Computed values

| compound | symmetry | system | theory | computed E_gap [eV] |
|---|---|---|---|---|
| TaTiSi2 | Pmc21 | 2 + 2 superlattice | DFT-LDA | 0.00 |